Relaxed structures from a DFT study of Ir(CH2CHCHCH2)Cp adsorbed on Ir(211) precovered with 7.7 O per nm²

They can include metastable forms and reference structures, such as a clean host or a free molecule. Learned potentials proposed many of the starting structures, and made any amorphous part.

A slab (C9H11Ir121O14), relaxed in rev-vdW-DF2 with the first 60 atoms held:
155
Lattice="13.643 0 0 -2.7286 13.3674 0 0 0 27.5" pbc="T T F"
Ir 6.822 0 6
Ir -0.273 1.337 6
Ir 6.276 2.674 6
Ir -0.819 4.01 6
Ir 5.73 5.347 6
Ir -1.364 6.684 6
Ir 5.184 8.02 6
Ir -1.91 9.357 6
Ir 4.639 10.694 6
Ir -2.456 12.031 6
Ir 2.183 0.446 6.788
Ir 8.732 1.782 6.788
Ir 1.637 3.119 6.788
Ir 8.186 4.456 6.788
Ir 1.091 5.792 6.788
Ir 7.64 7.129 6.788
Ir 0.546 8.466 6.788
Ir 7.094 9.803 6.788
Ir 0 11.139 6.788
Ir 6.549 12.476 6.788
Ir 11.187 0.891 7.575
Ir 4.093 2.228 7.575
Ir 10.642 3.565 7.575
Ir 3.547 4.901 7.575
Ir 10.096 6.238 7.575
Ir 3.002 7.575 7.575
Ir 9.55 8.912 7.575
Ir 2.456 10.248 7.575
Ir 9.004 11.585 7.575
Ir 1.91 12.922 7.575
Ir 0 0 8.363
Ir 6.549 1.337 8.363
Ir -0.546 2.674 8.363
Ir 6.003 4.01 8.363
Ir -1.091 5.347 8.363
Ir 5.457 6.684 8.363
Ir -1.637 8.02 8.363
Ir 4.912 9.357 8.363
Ir -2.183 10.694 8.363
Ir 4.366 12.031 8.363
Ir 9.004 0.446 9.151
Ir 1.91 1.782 9.151
Ir 8.459 3.119 9.151
Ir 1.364 4.456 9.151
Ir 7.913 5.792 9.151
Ir 0.819 7.129 9.151
Ir 7.367 8.466 9.151
Ir 0.273 9.803 9.151
Ir 6.822 11.139 9.151
Ir -0.273 12.476 9.151
Ir 4.366 0.891 9.938
Ir 10.914 2.228 9.938
Ir 3.82 3.565 9.938
Ir 10.369 4.901 9.938
Ir 3.274 6.238 9.938
Ir 9.823 7.575 9.938
Ir 2.729 8.912 9.938
Ir 9.277 10.248 9.938
Ir 2.183 11.585 9.938
Ir 8.732 12.922 9.938
Ir 6.804 0.002 10.705
Ir 13.347 1.346 10.723
Ir 6.253 2.669 10.719
Ir 12.81 4.006 10.708
Ir 5.716 5.338 10.689
Ir 12.267 6.668 10.715
Ir 5.154 8.025 10.708
Ir 11.706 9.36 10.716
Ir 4.619 10.681 10.719
Ir 11.168 12.022 10.704
Ir 8.17 4.437 11.449
Ir 7.09 9.804 11.428
Ir 2.172 0.438 11.468
Ir 8.709 1.786 11.538
Ir 1.624 3.107 11.485
Ir 1.079 5.801 11.49
Ir 7.611 7.123 11.484
Ir 0.508 8.467 11.476
Ir -0.01 11.133 11.489
Ir 6.523 12.467 11.501
Ir 11.203 0.902 12.316
Ir 4.106 2.237 12.289
Ir 10.639 3.551 12.304
Ir 3.545 4.895 12.289
Ir 10.089 6.232 12.281
Ir 3.008 7.584 12.284
Ir 9.546 8.896 12.276
Ir 2.463 10.241 12.282
Ir 9.019 11.569 12.285
Ir 1.896 12.922 12.28
Ir 13.621 0.024 13.045
Ir 6.529 1.297 13.107
Ir 5.978 3.999 13.122
Ir 5.431 6.682 13.05
Ir 11.98 7.987 13.061
Ir 11.426 10.695 13.142
Ir 4.344 12.039 13.068
Ir 13.089 2.623 13.185
Ir 12.51 5.397 13.168
Ir 4.863 9.356 13.187
Ir 8.991 0.388 13.83
Ir 1.911 1.757 13.819
Ir 1.434 4.474 13.799
Ir 7.855 5.857 13.809
Ir 0.809 7.153 13.819
Ir 7.337 8.418 13.806
Ir 6.835 11.108 13.815
Ir 8.396 3.056 13.924
Ir 0.232 9.802 13.883
Ir -0.303 12.468 13.883
Ir 4.428 0.87 14.638
O -0.381 4.13 14.591
Ir 10.285 4.967 14.605
Ir 9.22 10.229 14.57
Ir 8.742 12.833 14.573
Ir 10.855 2.157 14.696
Ir 3.78 3.594 14.654
Ir 3.301 6.198 14.654
Ir 9.864 7.545 14.68
Ir 2.726 8.92 14.66
Ir 2.269 11.614 14.665
O 7.035 4.317 14.845
O 6.016 9.571 14.894
O -1.166 10.908 14.9
O 2.288 0.52 15.349
O 0.729 8.461 15.356
O 9.539 3.401 15.646
O 4.598 2.372 15.88
O 3.523 7.63 15.895
O 9.816 9.09 15.943
H -0.019 0.224 15.963
O 3.786 4.947 16.049
O 10.367 6.273 16.049
O 2.96 10.366 15.957
O 2.338 12.995 16.006
H 13.11 2.223 16.119
H 4.765 11.88 16.076
H 6.982 1.191 16.203
C 10.086 12.894 16.223
C 12.069 2.382 16.428
H 10.509 11.904 16.429
Ir 9.867 0.341 16.5
H 11.923 3.417 16.761
C 5.193 12.585 16.781
C 7.646 0.633 16.856
C 11.921 0.009 17.285
C 11.576 1.389 17.396
C 6.094 12.246 17.832
C 8.364 1.169 17.964
H 6.483 11.253 18.043
H 9.065 12.734 18.163
H 8.366 2.21 18.277
H 11.233 1.764 18.364
C 9.105 0.09 18.555
H 9.766 0.171 19.414

A slab (C9H11Ir121O14), relaxed in rev-vdW-DF2 with the first 60 atoms held:
155
Lattice="13.643 0 0 -2.7286 13.3674 0 0 0 27.5" pbc="T T F"
Ir 6.822 0 6
Ir -0.273 1.337 6
Ir 6.276 2.674 6
Ir -0.819 4.01 6
Ir 5.73 5.347 6
Ir -1.364 6.684 6
Ir 5.184 8.02 6
Ir -1.91 9.357 6
Ir 4.639 10.694 6
Ir -2.456 12.031 6
Ir 2.183 0.446 6.788
Ir 8.732 1.782 6.788
Ir 1.637 3.119 6.788
Ir 8.186 4.456 6.788
Ir 1.091 5.792 6.788
Ir 7.64 7.129 6.788
Ir 0.546 8.466 6.788
Ir 7.094 9.803 6.788
Ir 0 11.139 6.788
Ir 6.549 12.476 6.788
Ir 11.187 0.891 7.575
Ir 4.093 2.228 7.575
Ir 10.642 3.565 7.575
Ir 3.547 4.901 7.575
Ir 10.096 6.238 7.575
Ir 3.002 7.575 7.575
Ir 9.55 8.912 7.575
Ir 2.456 10.248 7.575
Ir 9.004 11.585 7.575
Ir 1.91 12.922 7.575
Ir 0 0 8.363
Ir 6.549 1.337 8.363
Ir -0.546 2.674 8.363
Ir 6.003 4.01 8.363
Ir -1.091 5.347 8.363
Ir 5.457 6.684 8.363
Ir -1.637 8.02 8.363
Ir 4.912 9.357 8.363
Ir -2.183 10.694 8.363
Ir 4.366 12.031 8.363
Ir 9.004 0.446 9.151
Ir 1.91 1.782 9.151
Ir 8.459 3.119 9.151
Ir 1.364 4.456 9.151
Ir 7.913 5.792 9.151
Ir 0.819 7.129 9.151
Ir 7.367 8.466 9.151
Ir 0.273 9.803 9.151
Ir 6.822 11.139 9.151
Ir -0.273 12.476 9.151
Ir 4.366 0.891 9.938
Ir 10.914 2.228 9.938
Ir 3.82 3.565 9.938
Ir 10.369 4.901 9.938
Ir 3.274 6.238 9.938
Ir 9.823 7.575 9.938
Ir 2.729 8.912 9.938
Ir 9.277 10.248 9.938
Ir 2.183 11.585 9.938
Ir 8.732 12.922 9.938
Ir 6.804 0 10.708
Ir 13.349 1.347 10.722
Ir 6.254 2.663 10.702
Ir 12.808 4.004 10.705
Ir 5.713 5.351 10.698
Ir 12.271 6.67 10.713
Ir 5.159 8.018 10.73
Ir 11.708 9.363 10.719
Ir 4.618 10.679 10.72
Ir 11.17 12.023 10.703
Ir 7.626 7.129 11.437
Ir 7.092 9.797 11.44
Ir 2.169 0.433 11.466
Ir 8.712 1.771 11.514
Ir 1.631 3.11 11.488
Ir 8.154 4.424 11.493
Ir 1.072 5.799 11.488
Ir 0.512 8.464 11.478
Ir -0.009 11.136 11.488
Ir 6.52 12.47 11.497
Ir 11.198 0.902 12.317
Ir 4.103 2.232 12.281
Ir 10.645 3.555 12.291
Ir 3.545 4.899 12.293
Ir 10.093 6.224 12.277
Ir 3.012 7.579 12.292
Ir 9.531 8.895 12.284
Ir 2.455 10.241 12.28
Ir 9.019 11.574 12.287
Ir 1.896 12.925 12.28
Ir 13.62 0.028 13.043
Ir 6.534 1.328 13.115
Ir 6.001 3.976 13.068
Ir 11.974 7.984 13.056
Ir 11.427 10.702 13.142
Ir 4.336 12.055 13.061
Ir 13.073 2.62 13.196
Ir 12.509 5.39 13.173
Ir 5.409 6.66 13.15
Ir 4.838 9.375 13.183
Ir 8.988 0.386 13.83
Ir 1.909 1.761 13.818
Ir 8.403 3.118 13.832
Ir 1.429 4.458 13.796
Ir 7.857 5.8 13.753
Ir 0.798 7.152 13.819
Ir 6.852 11.119 13.795
Ir 7.345 8.441 13.905
Ir 0.221 9.806 13.881
Ir -0.3 12.474 13.881
Ir 4.44 0.896 14.643
O -0.388 4.125 14.598
Ir 10.237 4.942 14.597
Ir 9.229 10.222 14.574
Ir 8.74 12.851 14.574
Ir 10.81 2.181 14.706
Ir 3.839 3.596 14.655
Ir 3.23 6.181 14.662
Ir 9.956 7.566 14.684
Ir 2.7 8.931 14.659
Ir 2.265 11.623 14.662
O 6.525 6.819 14.879
O 5.955 9.662 14.882
O -1.166 10.915 14.904
O 2.3 0.531 15.344
O 0.708 8.468 15.355
O 9.404 3.393 15.641
O 4.636 2.382 15.901
O 3.463 7.621 15.893
H -0.045 0.328 15.955
O 10.375 6.245 16.036
O 9.858 9.113 15.957
O 2.942 10.372 15.96
O 2.332 13.002 16.002
O 3.763 4.938 16.051
H 4.776 11.851 16.064
H 6.966 1.159 16.178
H 13.03 2.334 16.156
C 10.086 12.97 16.218
H 10.542 11.994 16.42
Ir 9.847 0.343 16.495
C 11.983 2.449 16.463
C 7.627 0.608 16.84
H 11.795 3.471 16.811
C 5.19 12.563 16.77
C 11.909 0.053 17.283
C 11.525 1.423 17.412
C 6.087 12.237 17.829
C 8.331 1.155 17.951
H 6.487 11.25 18.046
H 9.065 12.766 18.152
H 8.32 2.196 18.26
H 11.17 1.77 18.386
C 9.078 0.085 18.55
H 9.734 0.176 19.413

A slab (C9H11Ir121O14), relaxed in rev-vdW-DF2 with the first 60 atoms held:
155
Lattice="13.643 0 0 -2.7286 13.3674 0 0 0 27.5" pbc="T T F"
Ir 6.822 0 6
Ir -0.273 1.337 6
Ir 6.276 2.674 6
Ir -0.819 4.01 6
Ir 5.73 5.347 6
Ir -1.364 6.684 6
Ir 5.184 8.02 6
Ir -1.91 9.357 6
Ir 4.639 10.694 6
Ir -2.456 12.031 6
Ir 2.183 0.446 6.788
Ir 8.732 1.782 6.788
Ir 1.637 3.119 6.788
Ir 8.186 4.456 6.788
Ir 1.091 5.792 6.788
Ir 7.64 7.129 6.788
Ir 0.546 8.466 6.788
Ir 7.094 9.803 6.788
Ir 0 11.139 6.788
Ir 6.549 12.476 6.788
Ir 11.187 0.891 7.575
Ir 4.093 2.228 7.575
Ir 10.642 3.565 7.575
Ir 3.547 4.901 7.575
Ir 10.096 6.238 7.575
Ir 3.002 7.575 7.575
Ir 9.55 8.912 7.575
Ir 2.456 10.248 7.575
Ir 9.004 11.585 7.575
Ir 1.91 12.922 7.575
Ir 0 0 8.363
Ir 6.549 1.337 8.363
Ir -0.546 2.674 8.363
Ir 6.003 4.01 8.363
Ir -1.091 5.347 8.363
Ir 5.457 6.684 8.363
Ir -1.637 8.02 8.363
Ir 4.912 9.357 8.363
Ir -2.183 10.694 8.363
Ir 4.366 12.031 8.363
Ir 9.004 0.446 9.151
Ir 1.91 1.782 9.151
Ir 8.459 3.119 9.151
Ir 1.364 4.456 9.151
Ir 7.913 5.792 9.151
Ir 0.819 7.129 9.151
Ir 7.367 8.466 9.151
Ir 0.273 9.803 9.151
Ir 6.822 11.139 9.151
Ir -0.273 12.476 9.151
Ir 4.366 0.891 9.938
Ir 10.914 2.228 9.938
Ir 3.82 3.565 9.938
Ir 10.369 4.901 9.938
Ir 3.274 6.238 9.938
Ir 9.823 7.575 9.938
Ir 2.729 8.912 9.938
Ir 9.277 10.248 9.938
Ir 2.183 11.585 9.938
Ir 8.732 12.922 9.938
Ir 13.352 1.344 10.722
Ir 6.248 2.675 10.709
Ir 12.808 4.007 10.704
Ir 5.717 5.349 10.707
Ir 12.264 6.669 10.715
Ir 5.162 8.018 10.726
Ir 11.705 9.362 10.718
Ir 4.619 10.678 10.718
Ir 11.17 12.024 10.696
Ir 4.077 13.365 10.692
Ir 7.094 9.801 11.437
Ir 2.178 0.431 11.466
Ir 8.704 1.776 11.54
Ir 1.622 3.121 11.458
Ir 8.166 4.439 11.466
Ir 1.074 5.807 11.487
Ir 7.629 7.126 11.454
Ir 0.513 8.463 11.474
Ir -0.008 11.116 11.462
Ir 6.525 12.47 11.494
Ir 11.213 0.9 12.309
Ir 4.102 2.228 12.3
Ir 10.639 3.552 12.298
Ir 3.54 4.895 12.298
Ir 10.078 6.232 12.288
Ir 3.013 7.585 12.293
Ir 9.532 8.897 12.28
Ir 2.461 10.245 12.282
Ir 9.025 11.574 12.283
Ir 1.894 12.92 12.288
Ir 0.009 0.039 13.064
Ir 6.543 1.302 13.075
Ir 5.953 3.962 13.101
Ir 5.381 6.679 13.13
Ir 11.98 7.994 13.054
Ir 11.438 10.708 13.145
Ir 4.34 12.056 13.062
Ir 13.084 2.623 13.192
Ir 12.515 5.391 13.161
Ir 4.834 9.387 13.18
Ir 9.001 0.383 13.832
Ir 1.928 1.735 13.777
Ir 1.395 4.469 13.787
Ir 0.799 7.166 13.816
Ir 6.859 11.13 13.792
Ir -0.281 12.489 13.795
Ir 8.443 3.042 13.897
Ir 7.889 5.843 13.871
Ir 7.354 8.462 13.901
Ir 0.2 9.777 13.879
Ir 4.364 0.838 14.642
O -0.4 4.124 14.602
Ir 10.303 4.992 14.607
Ir 9.233 10.226 14.569
Ir 8.761 12.843 14.572
Ir 10.866 2.149 14.703
Ir 3.729 3.57 14.657
Ir 3.212 6.171 14.665
Ir 9.979 7.582 14.694
Ir 2.699 8.941 14.663
Ir 2.253 11.637 14.657
O 7.045 4.2 14.793
O 6.471 6.909 14.846
O 5.971 9.676 14.877
O -1.128 11.017 14.896
O 0.702 8.461 15.368
O 9.566 3.414 15.644
O 4.477 2.304 15.909
O 3.454 7.615 15.89
H -0.024 0.258 15.969
O 9.907 9.136 15.95
O 2.92 10.385 15.959
O 2.177 13 16.05
H 13.106 2.231 16.142
O 3.679 4.906 16.062
O 10.434 6.283 16.059
H 4.778 11.844 16.057
H 6.971 1.149 16.184
C 10.097 12.91 16.23
C 12.061 2.382 16.445
H 10.538 11.927 16.428
Ir 9.868 0.331 16.503
C 7.638 0.597 16.839
H 11.907 3.415 16.777
C 5.198 12.552 16.764
C 11.922 0.006 17.291
C 11.567 1.384 17.407
C 6.096 12.221 17.82
C 8.343 1.139 17.952
H 6.493 11.232 18.032
H 9.067 12.725 18.163
H 8.331 2.179 18.267
H 11.22 1.753 18.376
C 9.089 0.066 18.547
H 9.743 0.152 19.412

A slab (C9H11Ir121O14, net moment 0.7 μB), relaxed in rev-vdW-DF2 with the first 60 atoms held:
155
Lattice="13.643 0 0 -2.7286 13.3674 0 0 0 27.5" pbc="T T F"
Ir 6.822 0 6
Ir -0.273 1.337 6
Ir 6.276 2.674 6
Ir -0.819 4.01 6
Ir 5.73 5.347 6
Ir -1.364 6.684 6
Ir 5.184 8.02 6
Ir -1.91 9.357 6
Ir 4.639 10.694 6
Ir -2.456 12.031 6
Ir 2.183 0.446 6.788
Ir 8.732 1.782 6.788
Ir 1.637 3.119 6.788
Ir 8.186 4.456 6.788
Ir 1.091 5.792 6.788
Ir 7.64 7.129 6.788
Ir 0.546 8.466 6.788
Ir 7.094 9.803 6.788
Ir 0 11.139 6.788
Ir 6.549 12.476 6.788
Ir 11.187 0.891 7.575
Ir 4.093 2.228 7.575
Ir 10.642 3.565 7.575
Ir 3.547 4.901 7.575
Ir 10.096 6.238 7.575
Ir 3.002 7.575 7.575
Ir 9.55 8.912 7.575
Ir 2.456 10.248 7.575
Ir 9.004 11.585 7.575
Ir 1.91 12.922 7.575
Ir 0 0 8.363
Ir 6.549 1.337 8.363
Ir -0.546 2.674 8.363
Ir 6.003 4.01 8.363
Ir -1.091 5.347 8.363
Ir 5.457 6.684 8.363
Ir -1.637 8.02 8.363
Ir 4.912 9.357 8.363
Ir -2.183 10.694 8.363
Ir 4.366 12.031 8.363
Ir 9.004 0.446 9.151
Ir 1.91 1.782 9.151
Ir 8.459 3.119 9.151
Ir 1.364 4.456 9.151
Ir 7.913 5.792 9.151
Ir 0.819 7.129 9.151
Ir 7.367 8.466 9.151
Ir 0.273 9.803 9.151
Ir 6.822 11.139 9.151
Ir -0.273 12.476 9.151
Ir 4.366 0.891 9.938
Ir 10.914 2.228 9.938
Ir 3.82 3.565 9.938
Ir 10.369 4.901 9.938
Ir 3.274 6.238 9.938
Ir 9.823 7.575 9.938
Ir 2.729 8.912 9.938
Ir 9.277 10.248 9.938
Ir 2.183 11.585 9.938
Ir 8.732 12.922 9.938
Ir 13.345 1.324 10.71
Ir 6.254 2.67 10.698
Ir 12.793 4.012 10.712
Ir 5.701 5.351 10.715
Ir 12.254 6.671 10.717
Ir 5.161 8.008 10.709
Ir 11.712 9.354 10.697
Ir 4.608 10.696 10.711
Ir 11.158 12.034 10.716
Ir 4.068 13.356 10.718
Ir 2.172 0.443 11.448
Ir 1.077 5.787 11.437
Ir 7.629 7.127 11.448
Ir 6.533 12.472 11.44
Ir 8.709 1.771 11.491
Ir 1.611 3.116 11.5
Ir 8.152 4.457 11.482
Ir 0.522 8.456 11.49
Ir 7.067 9.8 11.499
Ir -0.034 11.142 11.481
Ir 11.18 0.89 12.301
Ir 4.087 2.23 12.292
Ir 10.654 3.57 12.302
Ir 3.552 4.904 12.307
Ir 10.094 6.23 12.297
Ir 2.997 7.574 12.298
Ir 9.544 8.914 12.293
Ir 2.469 10.253 12.299
Ir 9.008 11.587 12.308
Ir 1.909 12.913 12.299
Ir 6.534 1.361 13.086
Ir 13.084 2.672 13.073
Ir 6.007 3.983 13.088
Ir 11.993 8.043 13.086
Ir 4.897 9.354 13.071
Ir -2.178 10.665 13.087
Ir 12.529 5.345 13.165
Ir 5.428 6.672 13.171
Ir 4.338 12.027 13.171
Ir 10.887 13.356 13.172
Ir 8.978 0.459 13.809
Ir 1.898 1.815 13.82
Ir 8.452 3.117 13.771
Ir 1.367 4.42 13.817
Ir 7.9 5.76 13.809
Ir 0.798 7.142 13.799
Ir 7.356 8.504 13.819
Ir 0.264 9.804 13.77
Ir 6.822 11.103 13.821
Ir -0.285 12.443 13.81
Ir 4.445 0.902 14.665
Ir 10.902 2.182 14.656
Ir 3.832 3.547 14.665
Ir 10.296 4.927 14.661
Ir 3.26 6.257 14.668
Ir 9.9 7.583 14.661
Ir 2.716 8.878 14.653
Ir 9.293 10.235 14.668
Ir 2.113 11.602 14.671
Ir 8.723 12.939 14.674
O 1.147 0.245 14.877
O 0.04 5.57 14.891
O 6.604 6.93 14.874
O 5.497 12.25 14.883
O 10.961 3.634 15.939
O 11.414 0.947 16.046
O 4.446 2.307 16.005
O 3.823 4.954 15.995
O 10.337 6.286 16.042
O 9.931 8.989 16
O 2.733 10.3 15.962
O 9.322 11.641 15.984
O 2.143 12.969 16.035
O 3.193 7.623 16.051
H -0.834 7.666 16.321
H -0.385 4.142 16.76
H 1.961 4.742 17.372
C -0.678 7.82 17.386
H 1.522 8.304 17.527
C -0.117 4.222 17.814
C 0.564 8.161 18.021
C 1.229 4.574 18.166
H 10.922 7.433 18.221
C 11.962 7.69 18.4
H 11.477 4.192 18.468
C 12.51 4.264 18.812
Ir -0.103 6.165 18.782
C 0.327 8.219 19.435
C 1.518 4.944 19.514
H 2.493 5.393 19.71
C -1.071 7.962 19.667
H 12.687 3.875 19.821
H 1.066 8.457 20.194
H 1.1 4.385 20.357
H -1.569 7.951 20.633

A slab (C9H11Ir121O14), relaxed in rev-vdW-DF2 with the first 60 atoms held:
155
Lattice="13.643 0 0 -2.7286 13.3674 0 0 0 27.5" pbc="T T F"
Ir 6.822 0 6
Ir -0.273 1.337 6
Ir 6.276 2.674 6
Ir -0.819 4.01 6
Ir 5.73 5.347 6
Ir -1.364 6.684 6
Ir 5.184 8.02 6
Ir -1.91 9.357 6
Ir 4.639 10.694 6
Ir -2.456 12.031 6
Ir 2.183 0.446 6.788
Ir 8.732 1.782 6.788
Ir 1.637 3.119 6.788
Ir 8.186 4.456 6.788
Ir 1.091 5.792 6.788
Ir 7.64 7.129 6.788
Ir 0.546 8.466 6.788
Ir 7.094 9.803 6.788
Ir 0 11.139 6.788
Ir 6.549 12.476 6.788
Ir 11.187 0.891 7.575
Ir 4.093 2.228 7.575
Ir 10.642 3.565 7.575
Ir 3.547 4.901 7.575
Ir 10.096 6.238 7.575
Ir 3.002 7.575 7.575
Ir 9.55 8.912 7.575
Ir 2.456 10.248 7.575
Ir 9.004 11.585 7.575
Ir 1.91 12.922 7.575
Ir 0 0 8.363
Ir 6.549 1.337 8.363
Ir -0.546 2.674 8.363
Ir 6.003 4.01 8.363
Ir -1.091 5.347 8.363
Ir 5.457 6.684 8.363
Ir -1.637 8.02 8.363
Ir 4.912 9.357 8.363
Ir -2.183 10.694 8.363
Ir 4.366 12.031 8.363
Ir 9.004 0.446 9.151
Ir 1.91 1.782 9.151
Ir 8.459 3.119 9.151
Ir 1.364 4.456 9.151
Ir 7.913 5.792 9.151
Ir 0.819 7.129 9.151
Ir 7.367 8.466 9.151
Ir 0.273 9.803 9.151
Ir 6.822 11.139 9.151
Ir -0.273 12.476 9.151
Ir 4.366 0.891 9.938
Ir 10.914 2.228 9.938
Ir 3.82 3.565 9.938
Ir 10.369 4.901 9.938
Ir 3.274 6.238 9.938
Ir 9.823 7.575 9.938
Ir 2.729 8.912 9.938
Ir 9.277 10.248 9.938
Ir 2.183 11.585 9.938
Ir 8.732 12.922 9.938
Ir 6.802 0.009 10.741
Ir 13.364 1.337 10.695
Ir 6.252 2.675 10.748
Ir 12.805 4.001 10.716
Ir 5.721 5.329 10.729
Ir 12.264 6.676 10.68
Ir 5.166 8.023 10.725
Ir 11.705 9.366 10.711
Ir 4.622 10.694 10.726
Ir 11.16 12.021 10.706
Ir 7.087 9.809 11.444
Ir 2.148 0.436 11.498
Ir 8.711 1.781 11.479
Ir 1.637 3.112 11.493
Ir 8.174 4.444 11.518
Ir 1.073 5.787 11.495
Ir 7.628 7.127 11.454
Ir 0.52 8.464 11.479
Ir -0.024 11.118 11.468
Ir 6.525 12.489 11.503
Ir 11.196 0.901 12.274
Ir 4.057 2.236 12.316
Ir 10.667 3.584 12.28
Ir 3.557 4.908 12.297
Ir 10.1 6.233 12.278
Ir 3.011 7.577 12.262
Ir 9.517 8.908 12.28
Ir 2.45 10.246 12.3
Ir 8.969 11.572 12.309
Ir 1.882 12.902 12.277
Ir 13.599 0.008 13.032
Ir 11.983 7.976 13.036
Ir 6.603 1.389 13.114
Ir 13.096 2.675 13.129
Ir 6.057 4.013 13.129
Ir -1.069 5.372 13.088
Ir 5.416 6.658 13.12
Ir 11.397 10.658 13.142
Ir 4.277 12.031 13.133
Ir 4.804 9.331 13.188
Ir 1.339 4.504 13.795
Ir 7.997 5.785 13.825
Ir 0.74 7.13 13.815
Ir -0.304 12.466 13.783
Ir 9.076 0.502 13.88
Ir 1.892 1.707 13.859
Ir 8.559 3.166 13.856
Ir 7.353 8.477 13.879
Ir 0.177 9.781 13.867
Ir 6.824 11.116 13.875
Ir 4.303 0.805 14.592
Ir 10.987 2.285 14.621
Ir 3.174 6.214 14.575
Ir 9.877 7.603 14.557
Ir 10.43 4.947 14.67
Ir 2.691 8.892 14.685
Ir 9.287 10.238 14.697
Ir 2.103 11.594 14.709
Ir 8.838 12.843 14.663
Ir 3.578 3.546 14.757
O 6.589 6.792 14.832
O 5.436 12.305 14.794
O 5.945 9.564 14.86
O -1.175 11.013 14.88
O 6.128 1.346 14.994
O 5.492 3.933 14.983
O 8.998 1.921 15.39
Ir -0.719 4.054 15.425
O 0.68 8.432 15.354
H 0.212 0.976 15.844
C 1.144 1.552 15.837
O 11.664 0.973 15.89
O 3.396 7.474 15.935
O 9.889 8.863 15.98
O 2.834 10.361 15.971
O 9.33 11.616 16.063
O 1.715 12.913 16.091
H 1.894 0.976 16.407
C 0.942 2.916 16.424
C 2.234 3.697 16.542
C 10.915 5.942 16.558
H -0.632 6.836 16.571
C 12.398 5.944 16.7
C 10.487 4.587 16.849
H 2.117 4.754 16.806
C 3.501 3.119 16.868
H 10.346 6.809 16.901
H 3.584 2.051 17.083
H 9.488 4.31 17.193
C 11.695 3.845 17.287
H 0.532 2.785 17.445
H 4.257 3.743 17.353
C -0.864 4.787 17.436
H 11.655 2.851 17.733
H 0.032 4.678 18.043
